{"compound": "LaZn2GaAl", "space_group": "Imm2", "method": "HSE06", "calculated band gap [eV]": 0.0}
{"compound": "orthorhombic Hg3CaSTe3", "space_group": "Amm2, orthorhombic", "method": "HSE06", "calculated band gap [eV]": 0.3}
{"compound": "tetragonal InNa5F8", "space_group": "I-4, tetragonal", "method": "PBEsol+D3(BJ)", "formation energy [eV per atom]": -2.8}
{"compound": "Ta2Re2S7Te", "space_group": "P3m1", "method": "vdW-DF3-opt1", "density of states within about 0.4 eV of the Fermi level [states/eV per atom]": 0.660}
{"compound": "tetragonal Ag5ScAs", "space_group": "P4/mmm, tetragonal", "system": "using the ScPd5As cell parameters", "method": "HSE06", "density of states within about 0.2 eV of the Fermi level [states/eV per atom]": 0.373}
{"compound": "orthorhombic NiLu2O4", "space_group": "Fmmm, orthorhombic", "method": "r2SCAN", "remark": "doubtful", "hole mass (harmonic mean over directions) [m_e]": 0.781}
{"compound": "Hf2Pt2Co2ZnGa", "space_group": "P-4m2", "system": "at 1.5 GPa", "method": "vdW-DF2", "magnetic moment [μB per atom]": 0.3}
{"compound": "rhombohedral CsDySe2", "space_group": "R-3m, rhombohedral", "method": "MACE-MPA-0 (machine-learned potential)", "volume [Å³ per atom]": 33}
{"compound": "trigonal In3GaN3As", "space_group": "P3m1, trigonal", "method": "PET-MAD-S 1.6 (machine-learned potential)", "bulk modulus [GPa]": 109}
{"compound": "orthorhombic MgSnPbTe3", "space_group": "Imm2, orthorhombic", "method": "HSE06", "calculated smallest direct gap [eV]": 1.256}
{"compound": "tetragonal NiPt2Y", "space_group": "P4/mmm, tetragonal", "method": "WC", "density of states within about 0.2 eV of the Fermi level [states/eV per atom]": 0.795, "mean Fermi velocity [10⁵ m/s]": 3.127, "spin polarisation near the Fermi level [%]": -38.45, "largest spin moment on one atom [μB]": 0.335}
{"compound": "KNdO2", "space_group": "R-3m", "system": "+1% biaxial strain in the (10-10) plane", "method": "MS-PBEl", "largest spin moment on one atom [μB]": 2.649}
{"compound": "tetragonal Bi8O8Te3S", "space_group": "P4/mmm, tetragonal", "system": "[110], [001] shear strain component = +4.5%", "method": "r2SCAN", "energy relative to the unstrained cell [meV/atom]": 1.516, "shear stress [GPa]": 0.692}
{"compound": "MoCr2InB4", "space_group": "Pmmm", "method": "PBEsol", "bulk modulus [GPa]": 225}
{"compound": "rhombohedral Li2RbAsCl6", "space_group": "R-3, rhombohedral", "method": "mBEEF", "formation energy [eV per atom]": -1.6}
{"compound": "tetragonal Sn2Mn", "space_group": "I4/mcm, tetragonal", "method": "r2SCAN", "magnetic moment [μB per atom]": 1.1}